{"formula": "hexagonal dipalladium silicide", "case": "(10-10) biaxial strain, ε = -2%", "xc": "mBEEF", "density of states within about 0.2 eV of the Fermi energy [states/eV per atom]": 0.194}
{"formula": "SrIn3 intermetallic", "sg": "Pm-3m", "xc": "DFT (PBEsol)", "remark": "doubtful", "density of states within about 0.2 eV of the Fermi energy [states/eV per atom]": 0.521, "avg. Fermi velocity v_F [10⁵ m/s]": 7.917}
{"formula": "V3Al", "sg": "Cmcm", "xc": "hybrid DFT (HSE06)", "density of states within about 0.2 eV of the Fermi energy [states/eV per atom]": 0.261, "shear modulus (VRH average) [GPa]": 81.81, "aggregate Young's modulus Y (VRH) [GPa]": 212.9, "VRH Poisson's ratio": 0.301, "isotropic aggregate V_P [km/s]": 7.221, "S-wave velocity of the polycrystalline material [km/s]": 3.851}
{"formula": "nickel diselenide", "sg": "C2/m", "case": "+3.6% equibiaxial strain in (001), other strain components zero", "xc": "HSE12", "density of states within about 0.2 eV of the Fermi energy [states/eV per atom]": 0.380}
{"formula": "CuBaAsF", "sg": "P4/nmm", "xc": "DFT (r2SCAN)", "density of states within about 0.2 eV of the Fermi energy [states/eV per atom]": 0.346}
{"formula": "Ti2InAl", "sg": "P4/mmm", "xc": "r2SCAN+SOC", "density of states within about 0.2 eV of the Fermi energy [states/eV per atom]": 0.745, "avg. Fermi velocity v_F [10⁵ m/s]": 3.388}
{"formula": "CrB3", "sg": "R-3m", "case": "on the lattice of MoB3", "xc": "TM", "remark": "doubtful: the average over energy may be far from the value at the Fermi level itself, and can even change the other way", "density of states within about 0.2 eV of the Fermi energy [states/eV per atom]": 0.468}
{"formula": "Ti3SiC", "sg": "Cmcm", "xc": "DFT (PBEsol)", "density of states within about 0.2 eV of the Fermi energy [states/eV per atom]": 0.598, "shear modulus (VRH average) [GPa]": 115.1, "aggregate Young's modulus Y (VRH) [GPa]": 283.5, "VRH Poisson's ratio": 0.232, "isotropic aggregate V_P [km/s]": 8.453, "S-wave velocity of the polycrystalline material [km/s]": 4.996}